A hydroxyl's O at interstitial H (charge +1) in InGaZnO4 quenched into the amorphous state at 270 K ps⁻¹ was studied in r2SCAN with a full core hole (remark: such values missed their lab check; a learned potential made the glass; some sites include a lasting rearrangement of the glass), where its scatter (1σ) of the shift of the centroid of the O K-edge absorption (over 16 sites) equals 0.31 eV, its shift of the centroid of the O K-edge absorption (relative to the same atom without the defect, mean over the 3 sites where it's bonded to 2 In and 1 Zn) equals 0.98 eV, its shift of the centroid of the O K-edge absorption (relative to the same atom without the defect, mean over the 3 sites where it's bonded to 1 In and 1 Ga) equals 1.07 eV and its shift of the centroid of the O K-edge absorption (relative to the same atom without the defect, mean over the 3 sites where it's bonded to 1 In, 1 Ga and 1 Zn) equals 1.24 eV.

Within HISS, Re incorporated on the Si sublattice in beta-silicon nitride (μ_tot(q = -3) = 0 μB, μ_tot(q = -4) = 1 μB) (remark: one charge is never the lowest (negative U); an unsure charge correction; this method missed its lab check) is found to have a transition level above valence band (-3/-4) of 5.93 eV and a transition level below conduction band (-3/-4) of 0.69 eV.

a vacuum-separated Hf0.5Zr0.5O2 (010) slab containing 8 cation layers and constructed from the monoclinic structure (space group P21/c) (Hf and Zr alternating from plane to plane, clean and uncapped) was studied in r2SCAN+rVV10 (remark: not checked against measurements), where its polar displacement of the cations relative to the anions in the film's middle (in-plane magnitude) equals 0.028 Å and its polar displacement of the cations relative to the anions in the film's middle (out-of-plane magnitude) equals 0.005 Å.

Interstitial F in diamond-cubic Ge (Fd-3m) (charge -1, no free-carrier scattering, 1e20 defects/cm³) was studied in PBEsol (partly with r2SCAN force constants) + T-matrix and Boltzmann transport (remark: the same calculation in r2SCAN missed its lab check on dopants that give free carriers; the host's gap nearly or wholly closes in this functional), where its lattice thermal conductivity at 300 K (free paths limited by boundaries to 20 nm) equals 6.39 W/(m K), its lattice thermal conductivity at 300 K (free paths limited by boundaries to 100 nm) equals 12.6 W/(m K) and its lattice thermal conductivity at 300 K (free paths limited by boundaries to 1000 nm) equals 23.0 W/(m K).

Within r2SCAN + one-dimensional multiphonon theory with HSE06 coupling, a pair made of a H interstitial defect and S at a substitutional site in diamond cubic silicon (μ_tot(q = +1) = 0 μB, μ_tot(q = 0) = 1 μB) (remark: depends on the cell's size; from an extrapolated curve; near or past the s-wave limit, so it only shows fast capture; such values missed their lab check badly, and real capture can be far faster) is found to have a direct multiphonon capture cross-section at 300 K (electron capture at charge +1) of 1.5e-13 cm².

An ordered monolayer of the thiol C11H22S (R-SH → RS* + ½ H2, R = undec-10-enyl) on Mo(110) (clean surface) (grafting density 4.77 molecules/nm², 1 per simulation cell) was studied in optB88-vdW on rev-vdW-DF2 geometries (remark: not checked against measurements), where its reaction energy per molecule (from the uncoated surface and the gas, negative if favourable) equals -3.59 eV.

a short-circuited SrRuO3/BaTiO3/SrRuO3 (001) capacitor with a tetragonal P4mm film and RuO2-terminated electrodes (17 cation planes thick, ending in BaO, cubic perovskite SrRuO3 strained to fit the film, abrupt single-domain model, with Pb in place of all the outermost cations at its top interface, polarized away from the top interface) was studied in r2SCAN+rVV10 (remark: not checked against measurements; a band edge is near the Fermi level in r2SCAN+rVV10, so carriers may spill into the film; sensitive to spin in the reference capacitor), where its shift of the top interface's electron barrier from the stoichiometric interface's equals -0.15 eV.

Within r2SCAN+rVV10, monoclinic (P21/c) Hf0.5Zr0.5O2 with Gd on 6.25% of the cation sites, Ti on 3.12% of the cation sites and compensating vacancies on 1.56% of the O sites (stress-free, one quasi-random Zr15Hf14Gd2TiO63 cell) (remark: not checked against measurements) is found to have a shortest edge of the pseudocubic cell of 5.143 Å, a middle edge of the pseudocubic cell of 5.216 Å and a longest edge of the pseudocubic cell of 5.285 Å.

An O atom (bonded to 3 Ga; 2.79 Å from the defect) at an O vacancy (charge +2; the missing O was bonded to 1 In and 2 Ga; nearest metals In at 2.2 Å, Ga at 2.2 Å, Ga at 2.3 Å, In at 3.4 Å and Zn at 3.4 Å) in amorphous In-Ga-Zn oxide (In:Ga:Zn = 2:3:1) was studied in HSE06 on r2SCAN geometries (remark: such values missed their lab check; a learned potential made the glass), where its quadrupole coupling C_Q of ¹⁷O equals 5.24 MHz.

Within B2GP-PLYP-D3(BJ)//ωB97X-D3(BJ), the process WS(g) + e⁻ → W⁺(g) + S(g) + 2e⁻ (remark: not checked against measurements; a ground state's spin is unsure; spin-contaminated) is found to have a thermochemical threshold energy at 0 K of 12.88 eV.

A neutral Sn atom on C's site in H-covered diamond(111) (0.88 nm² cell) was studied in r2SCAN+rVV10 (remark: charges from the smooth valence density), where its Bader charge of the Sn atom (in the eighth atomic layer) equals 1.68 e.

Within r2SCAN+rVV10, 5-atom Mo cluster on the Al(111) surface (remark: this method missed its lab check; reactions weren't searched for, so a lower one may exist) is found to have an energy of a form that breaks surface bonds, relative to the lowest intact form of -2.43 eV.

Within r2SCAN+rVV10, a vacancy of S in free-standing monolayer 1T-HfS2 is found to have a most stable charge with Fermi level in mid gap of 2 e.

nickel at the Σ5 [001](210) symmetrical tilt grain boundary in fcc rhodium (dopant on Rh site, 6.19 dopant atoms/nm²) was studied in r²SCAN (remark: the solute changed the boundary's structure), where its shortest Ni-Rh distance equals 2.38 Å, its Bader charge of the Ni solute equals 0.15 e and its expansion normal to the boundary, relative to the clean one equals -0.33 Å.

Within HSE06 ΔSCF on r2SCAN+rVV10 geometries, a surface Si atom (bonded to 3 O, and to O of the adsorbate; 1.1 Å below the adsorbate-free surface's top heavy atom) beside reacted CF3COOH (split into C2F3O2 (on Si) and H (on O)) on dehydrated amorphous SiO2 surface exposing strained silicon atoms and bearing 1.4 free OH groups per square nanometer (surface coverage 0.69 nm⁻²) (remark: its lab check passed, but had no case like this; one small patch, and a learned potential made the glass; the surface is metastable, as it has a lower form; other products may be lower) is found to have a core-level Si 2p3/2 binding energy (from the vacuum level of the adsorbate-free surface, calibrated to one measured line) of 109.87 eV and a core-level Si 2p3/2 binding-energy shift (relative to the substrate's own line) of 1.02 eV.

A neutral Ge atom on In's site in clean InP(001)-(2×4) in the mixed-dimer model (lateral cell area of 2.77 nm²) was studied in r2SCAN+rVV10, where its Bader charge of the Ge atom (in the top atomic layer) equals -0.01 e, its Bader charge of the Ge atom (in the second atomic layer (a fourfold site next to one cation)) equals 0.45 e, its Bader charge of the Ge atom (in the second atomic layer (a fourfold site next to two cations)) equals 0.13 e, its Bader charge of the Ge atom (in the second atomic layer (a threefold site next to one cation)) equals 0.26 e, its Bader charge of the Ge atom (in the fourth atomic layer) equals 0.75 e and its Bader charge of the Ge atom (in the sixth atomic layer) equals 0.78 e.